DFT results

crystal	space group	method	mass per unit volume [g/cm^3]	avg. NN distance r_NN [Å]	unit-cell parameter a [Å]	lattice parameter c [Å]	avg. NN distance at the Hf site (4 neighbors) [Å]
HfSi₃C₄	No. 115	r²SCAN	5.539	1.935	3.187	9.171	2.122